{"compound": "Ca-La-Pd-Sn compound CaLaPd4Sn2", "space_group": "P-6m2", "method": "r2SCAN", "imaginary dielectric function ε2 (interband only) at 3 eV": 8.1, "imaginary dielectric function ε2 (interband only) at 5 eV": 6.8}
{"compound": "Y-Ag compound YAg8", "space_group": "I4/mmm", "method": "r2SCAN", "imaginary dielectric function ε2 (interband only) at 3 eV": 4.2, "imaginary dielectric function ε2 (interband only) at 5 eV": 5.5}
{"compound": "Mg-Pd-Ag compound Mg2Pd3Ag3", "space_group": "Pmmm", "method": "r2SCAN", "imaginary dielectric function ε2 (interband only) at 3 eV": 7.9, "imaginary dielectric function ε2 (interband only) at 5 eV": 4.1}
{"compound": "LaAlSi2 (lanthanum aluminum silicide)", "space_group": "P-3m1", "method": "r2SCAN", "imaginary dielectric function ε2 (interband only) at 0.5 eV": 51, "imaginary dielectric function ε2 (interband only) at 0.75 eV": 18, "imaginary dielectric function ε2 (interband only) at 1 eV": 15, "imaginary dielectric function ε2 (interband only) at 1.25 eV": 14, "imaginary dielectric function ε2 (interband only) at 1.5 eV": 21, "imaginary dielectric function ε2 (interband only) at 2 eV": 16}
{"compound": "YSc4O (yttrium scandium oxide)", "space_group": "Cmcm", "method": "r2SCAN", "imaginary dielectric function ε2 (interband only) at 0.5 eV": 52, "imaginary dielectric function ε2 (interband only) at 0.75 eV": 36, "imaginary dielectric function ε2 (interband only) at 1 eV": 26, "imaginary dielectric function ε2 (interband only) at 1.25 eV": 21, "imaginary dielectric function ε2 (interband only) at 1.5 eV": 17, "imaginary dielectric function ε2 (interband only) at 2 eV": 16}
{"compound": "NiRhB", "space_group": "Fdd2", "method": "r2SCAN", "imaginary dielectric function ε2 (interband only) at 0.5 eV": 90, "imaginary dielectric function ε2 (interband only) at 0.75 eV": 57, "imaginary dielectric function ε2 (interband only) at 1 eV": 38, "imaginary dielectric function ε2 (interband only) at 1.25 eV": 29, "imaginary dielectric function ε2 (interband only) at 1.5 eV": 22, "imaginary dielectric function ε2 (interband only) at 2 eV": 18}
{"compound": "Ca2Ir3Al9", "space_group": "Cmcm", "method": "r2SCAN", "imaginary dielectric function ε2 (interband only) at 0.5 eV": 66, "imaginary dielectric function ε2 (interband only) at 0.75 eV": 40, "imaginary dielectric function ε2 (interband only) at 1 eV": 30, "imaginary dielectric function ε2 (interband only) at 1.25 eV": 16, "imaginary dielectric function ε2 (interband only) at 1.5 eV": 11, "imaginary dielectric function ε2 (interband only) at 2 eV": 6.7}
{"compound": "Nb-Mo-Ru compound Nb5MoRu2", "space_group": "I4/mmm", "method": "r2SCAN", "imaginary dielectric function ε2 (interband only) at 3 eV": 21, "imaginary dielectric function ε2 (interband only) at 5 eV": 17}
{"compound": "Ca-Zn-In compound Ca3ZnIn", "space_group": "Cmcm", "method": "r2SCAN", "imaginary dielectric function ε2 (interband only) at 0.5 eV": 69, "imaginary dielectric function ε2 (interband only) at 0.75 eV": 44, "imaginary dielectric function ε2 (interband only) at 1 eV": 30, "imaginary dielectric function ε2 (interband only) at 1.25 eV": 23, "imaginary dielectric function ε2 (interband only) at 1.5 eV": 15, "imaginary dielectric function ε2 (interband only) at 2 eV": 6.3}
{"compound": "Ba-Ir-In compound BaIrIn5", "space_group": "P4/mmm", "method": "r2SCAN", "imaginary dielectric function ε2 (interband only) at 0.5 eV": 33, "imaginary dielectric function ε2 (interband only) at 0.75 eV": 35, "imaginary dielectric function ε2 (interband only) at 1 eV": 36, "imaginary dielectric function ε2 (interband only) at 1.25 eV": 37, "imaginary dielectric function ε2 (interband only) at 1.5 eV": 31, "imaginary dielectric function ε2 (interband only) at 2 eV": 19}
{"compound": "Pt-Ag-Au compound Pt4AgAu4", "space_group": "I4/mmm", "method": "r2SCAN", "imaginary dielectric function ε2 (interband only) at 0.5 eV": 69, "imaginary dielectric function ε2 (interband only) at 0.75 eV": 41, "imaginary dielectric function ε2 (interband only) at 1 eV": 38, "imaginary dielectric function ε2 (interband only) at 1.25 eV": 30, "imaginary dielectric function ε2 (interband only) at 1.5 eV": 25, "imaginary dielectric function ε2 (interband only) at 2 eV": 18}
{"compound": "Y3AlN (yttrium aluminum nitride)", "space_group": "Pm-3m", "method": "r2SCAN", "imaginary dielectric function ε2 (interband only) at 0.5 eV": 0.00, "imaginary dielectric function ε2 (interband only) at 0.75 eV": 0.00, "imaginary dielectric function ε2 (interband only) at 1 eV": 0.29, "imaginary dielectric function ε2 (interband only) at 1.25 eV": 8.2, "imaginary dielectric function ε2 (interband only) at 1.5 eV": 16, "imaginary dielectric function ε2 (interband only) at 2 eV": 25}
{"compound": "Ba-Ca-Mg-In compound BaCaMgIn", "space_group": "F-43m", "method": "r2SCAN", "imaginary dielectric function ε2 (interband only) at 0.5 eV": 48, "imaginary dielectric function ε2 (interband only) at 0.75 eV": 28, "imaginary dielectric function ε2 (interband only) at 1 eV": 24, "imaginary dielectric function ε2 (interband only) at 1.25 eV": 19, "imaginary dielectric function ε2 (interband only) at 1.5 eV": 19, "imaginary dielectric function ε2 (interband only) at 2 eV": 18}
{"compound": "Ag8BiSe6 (silver bismuth selenide)", "space_group": "R-3", "method": "r2SCAN", "imaginary dielectric function ε2 (interband only) at 3 eV": 13, "imaginary dielectric function ε2 (interband only) at 5 eV": 7.4}
{"compound": "V-Cu-Al compound V2CuAl", "space_group": "P4/mmm", "method": "r2SCAN", "imaginary dielectric function ε2 (interband only) at 3 eV": 20, "imaginary dielectric function ε2 (interband only) at 5 eV": 8.7}
{"compound": "Mg-In-Ga compound Mg4InGa3", "space_group": "P4/mmm", "method": "r2SCAN", "imaginary dielectric function ε2 (interband only) at 0.5 eV": 94, "imaginary dielectric function ε2 (interband only) at 0.75 eV": 23, "imaginary dielectric function ε2 (interband only) at 1 eV": 10, "imaginary dielectric function ε2 (interband only) at 1.25 eV": 5.2, "imaginary dielectric function ε2 (interband only) at 1.5 eV": 2.9, "imaginary dielectric function ε2 (interband only) at 2 eV": 1.2}
{"compound": "Sr-Rh-Ir-Sn compound Sr2RhIr3Sn4", "space_group": "P-4m2", "method": "r2SCAN", "imaginary dielectric function ε2 (interband only) at 3 eV": 7.5, "imaginary dielectric function ε2 (interband only) at 5 eV": 5.7}
{"compound": "Sc-Zr-In compound ScZr4In5", "space_group": "P4/mmm", "method": "r2SCAN", "imaginary dielectric function ε2 (interband only) at 0.5 eV": 35, "imaginary dielectric function ε2 (interband only) at 0.75 eV": 22, "imaginary dielectric function ε2 (interband only) at 1 eV": 15, "imaginary dielectric function ε2 (interband only) at 1.25 eV": 18, "imaginary dielectric function ε2 (interband only) at 1.5 eV": 19, "imaginary dielectric function ε2 (interband only) at 2 eV": 16}
{"compound": "Pr2AuP2O", "space_group": "C2/m", "method": "r2SCAN", "imaginary dielectric function ε2 (interband only) at 3 eV": 12, "imaginary dielectric function ε2 (interband only) at 5 eV": 9.1}
{"compound": "La4Bi2O (lanthanum bismuth oxide)", "space_group": "I4/mmm", "method": "r2SCAN+rVV10", "imaginary dielectric function ε2 (interband only) at 0.5 eV": 44, "imaginary dielectric function ε2 (interband only) at 0.75 eV": 36, "imaginary dielectric function ε2 (interband only) at 1 eV": 13, "imaginary dielectric function ε2 (interband only) at 1.25 eV": 14, "imaginary dielectric function ε2 (interband only) at 1.5 eV": 9.3, "imaginary dielectric function ε2 (interband only) at 2 eV": 9.6}
{"compound": "Sc-Ru-Ag compound Sc2RuAg3", "space_group": "P4/mmm", "method": "r2SCAN", "imaginary dielectric function ε2 (interband only) at 3 eV": 11, "imaginary dielectric function ε2 (interband only) at 5 eV": 7.5}
{"compound": "Sc3In2Te6 (scandium indium telluride)", "space_group": "C2/m", "method": "r2SCAN+rVV10", "imaginary dielectric function ε2 (interband only) at 3 eV": 11, "imaginary dielectric function ε2 (interband only) at 5 eV": 9.5}
{"compound": "MnIrO4 (manganese iridium oxide)", "space_group": "I41md", "method": "r2SCAN+U", "imaginary dielectric function ε2 (interband only) at 3 eV": 6.4, "imaginary dielectric function ε2 (interband only) at 5 eV": 5.3}
{"compound": "Y-Pd-Sn compound YPd4Sn", "space_group": "C2/m", "method": "r2SCAN", "imaginary dielectric function ε2 (interband only) at 3 eV": 11, "imaginary dielectric function ε2 (interband only) at 5 eV": 8.1}